Calculations on Sc2TiSnN (P4/mmm, tetragonal) with r²SCAN+D3(BJ) yield a density of states within about 0.4 eV of the Fermi level of 0.771 states/eV per atom. With LDA, we obtain for bismuth replacing tin (Bi_Sn) (site 3 of 7) in Sn7Ge3Si4 (Cm, monoclinic) (1 of 21 replaced) a density of states within about 0.4 eV of the Fermi level of 0.234 states/eV per atom. Calculations on a neutral carbon-site vacancy (V_C) in Y5C (R-3m, rhombohedral) (calculated in a cell of 24 atoms) with LDA yield a density of states within about 0.4 eV of the Fermi level of 1.377 states/eV per atom. With HISS, we obtain for a neutral silicon-site vacancy (V_Si) (11-fold site) in Zr2Pt3Si4 (P2_1/c, monoclinic) (calculated in a cell of 36 atoms) (remark: doubtful: the cells may differ in a second way, such as a distortion that only some of them made, so their differences needn't come from the stated change) a density of states within about 0.4 eV of the Fermi level of 0.290 states/eV per atom. Calculations on CaNi4Sb2 (I4/mcm, tetragonal) with r²SCAN+rVV10 yield a density of states within about 0.4 eV of the Fermi level of 0.584 states/eV per atom. Calculations on Bi substituting for Ge in Cu7Ge (Fm-3m) (1 in 4) with LDA (VWN) (remark: doubtful) yield a density of states within about 0.4 eV of the Fermi level of 0.324 states/eV per atom. Calculations on Si substituting for Ge (site 1 of 5) in Ti4GaGe7 (C2) (1 in 28) with HSE06 yield a density of states within about 0.4 eV of the Fermi level of 0.210 states/eV per atom. With rMGGAC, we obtain for YCu3P2 (P-3m1, trigonal) a density of states within about 0.4 eV of the Fermi level of 0.076 states/eV per atom. With MS0, we obtain for Ta3ReS6Se2 (Cm) a density of states within about 0.4 eV of the Fermi level of 0.340 states/eV per atom. With HSE06, we obtain for strontium replacing calcium (Sr_Ca) in hR6-calcium disilicide (1 of 8 replaced) a density of states within about 0.4 eV of the Fermi level of 0.126 states/eV per atom. Calculations on Ni substituting for Au in TiAu4 (C2/m) (1 in 24) with HSE06 yield a density of states within about 0.4 eV of the Fermi level of 0.284 states/eV per atom. With r²SCAN+rVV10+SOC, we obtain for TaW2SnS8 (Imm2) a density of states within about 0.4 eV of the Fermi level of 0.203 states/eV per atom.